{"formula": "tetragonal tin(II) oxide", "case": "In_Sn–In_Sn pair, charge 0, atom: O with 3 Sn at 2.18 to 2.20 Å and 1 In at 2.30 Å, 2.3 Å from the defect", "xc": "r²SCAN ΔSCF", "remark": "such values missed their lab check; less sure, as charge may have moved towards the hole", "O 1s core-electron binding energy shift (ΔCEBE) relative to the pristine lattice [eV]": -0.12, "screening contribution to the O 1s binding-energy shift with respect to the pristine crystal [eV]": 0.00}
{"formula": "SiO₂ on Si₀.₅Ge₀.₅(001) biaxially strained to the Si lattice constant", "case": "O atom (bonded to 2 Si at 1.62 Å with an angle of 148°; 2.4 Å from the defect's centre; 5.5 Å into the amorphous SiO2 from the other interface) at an O vacancy (charge 0; 4.5 Å into the amorphous SiO2 from the interface) in a stack", "xc": "r²SCAN ΔSCF on HSE06 geometries", "remark": "atoms' shifts narrowly missed their lab check; one small model of the interface; the alloy is an ordered stand-in", "O 1s core-level shift with respect to the mean binding energy in the interior of a-SiO₂ without the defect [eV]": -0.21}
{"formula": "non-crystalline In-Ga oxide of metal composition In:Ga = 1:2", "case": "O atom (of a hydroxyl; neighbours Ga at 1.95 Å (which has 5 O), Ga at 2.06 Å (5 O), In at 2.39 Å (6 O); H at 0.973 Å; 0.97 Å from the defect) at interstitial H (charge +1; as a hydroxyl; nearest metals Ga at 2.3 Å, Ga at 2.4 Å, In at 2.8 Å, Ga at 3.0 Å and Ga at 3.0 Å)", "xc": "r²SCAN ΔSCF", "remark": "a learned potential made the glass; without the cell's charged background, about 0.2 eV higher per unit of positive charge", "O 1s XPS binding energy shift vs. the mean over O atoms in the defect-free film [eV]": 1.65}
{"formula": "Si₃N₄ capped with SiO₂", "case": "O atom (bonded to 3 Si at 1.74 to 1.96 Å; 4.2 Å from the defect's centre; 1.8 Å into the amorphous SiO2 from the interface) at an O vacancy (charge +2; 5.1 Å into the amorphous SiO2 from the interface) in a stack", "xc": "HSE06 ΔSCF", "remark": "atoms' shifts narrowly missed their lab check; one small model of the interface", "O 1s chemical shift relative to the same atom in the absence of the defect [eV]": 2.88}
{"formula": "clean Si-Co-Si trilayer-terminated CoSi₂(111)", "case": "O atom (in O3Ru; bonded to Ru, and to Si of the surface; O-Ru 2.10 Å, O-surface Si 1.58 Å) of reacted RuO4 (split into O3Ru (on Co and Si) and O (on Co and Si)), at a coverage of 0.91/nm²", "xc": "PBEsol ΔSCF on r²SCAN+rVV10 geometries", "remark": "not checked against measurements; other products may be lower", "O 1s BE shift (after adding the work function of the surface without adsorbates, reference: O attached to Ru in RuO₄ vapor) [eV]": -5.06}
{"formula": "a-HfO₂/a-InGa₃Zn₂O₈ stack", "case": "O atom (bonded to 1 H at 0.96 Å, 1 Ga at 1.85 Å and 1 In at 2.34 Å; bonded to the added H; 3.4 Å into the amorphous InGa3Zn2O8 from the interface) at C on O's site with added H (charge +7; 2.9 Å into the amorphous InGa3Zn2O8 from the interface) in a stack", "xc": "r²SCAN ΔSCF on HSE06 geometries", "remark": "atoms' shifts narrowly missed their lab check; one small model of the interface; includes a wider rearrangement of the stack; an unsure alignment; atoms move off their sites", "O 1s chemical shift relative to the same atom in the absence of the defect [eV]": 2.68}
{"formula": "In-Ga-Zn oxide (amorphous, 2:3:1 metal atomic ratio)", "case": "O atom (neighbours Ga at 1.87 Å (which has 4 O), Ga at 1.94 Å (5 O), In at 2.29 Å (6 O)), no defects, quench #5", "xc": "r²SCAN ΔSCF", "remark": "not checked against measurements; a learned potential made the glass", "O 1s XPS binding energy shift vs. the mean over O atoms in the defect-free film [eV]": -0.22}
{"formula": "a-HfO₂/a-InGaZn₄O₇ stack", "case": "O atom (bonded to 1 In at 2.00 Å, 1 Hf at 2.00 Å and 1 Zn at 2.04 Å; bonded to the added In; 1.2 Å into the amorphous HfO2 from the interface) at In on Hf's site (charge -1; 0.6 Å into the amorphous HfO2 from the interface) in a stack", "xc": "r²SCAN ΔSCF on HSE06 geometries", "remark": "atoms' shifts narrowly missed their lab check; one small model of the interface", "O 1s core-level shift with respect to the mean binding energy in the interior of a-HfO₂ without the defect [eV]": -0.79}
{"formula": "Hf0.5Zr0.5O2/SiO2 on Si(001)", "case": "O atom (bonded to 3 Si at 1.75 to 1.86 Å; 4.3 Å from the defect's centre; 0.1 Å into the amorphous SiO2 from the Si/SiO2 interface at the channel's lower face) at an O vacancy (charge +2; 1.7 Å into the amorphous SiO2 from the SiO2/Hf0.5Zr0.5O2 interface nearest the channel's lower face) in a stack", "xc": "r²SCAN ΔSCF on HSE06 geometries", "remark": "atoms' shifts narrowly missed their lab check; one small model of the interface", "O 1s core-level shift relative to the mean binding energy inside the defect-free amorphous SiO₂ on the channel's upper face [eV]": 1.17}
{"formula": "In-Ga-Zn oxide (amorphous, 5:1:6 metal atomic ratio)", "case": "O atom (neighbours In at 2.09 Å (which has 5 O), Zn at 2.15 Å (4 O), Zn at 2.16 Å (5 O), In at 2.26 Å (6 O)), no defects, quench #5", "xc": "LAK ΔSCF on r²SCAN geometries", "remark": "not checked against measurements; a learned potential made the glass", "O 1s XPS binding energy shift vs. the mean over O atoms in the defect-free film [eV]": 0.03}
{"formula": "amorphous HfO₂ with 6.7 OH groups/nm²", "case": "O atom (bonded to C and Ti, and to Hf of the surface; one of 3 alike) of intact adsorbed Ti(OMe)4, at a coverage of 0.84/nm²", "xc": "PBEsol ΔSCF on r²SCAN+rVV10 geometries", "remark": "not checked against measurements; one small patch, and a learned potential made the glass; a bond of the surface opens", "core-level O 1s binding-energy shift (relative to O bonded to C and Ti in gaseous Ti(OMe)4) [eV]": -0.90}
{"formula": "a-Al₂O₃/a-InGa₃Zn₂O₈ stack", "case": "O atom (bonded to 1 H at 0.96 Å, 1 Ga at 1.85 Å and 1 Zn at 2.10 Å; bonded to the added H; 1.9 Å into the amorphous InGa3Zn2O8 from the interface) at a Ga vacancy with added H (charge -2; 1.6 Å into the amorphous InGa3Zn2O8 from the interface) in a stack", "xc": "r²SCAN ΔSCF on HSE06 geometries", "remark": "atoms' shifts narrowly missed their lab check; one small model of the interface; includes a wider rearrangement of the stack; atoms move off their sites", "O 1s core-level shift with respect to the mean binding energy in the interior of a-InGa₃Zn₂O₈ without the defect [eV]": 1.48}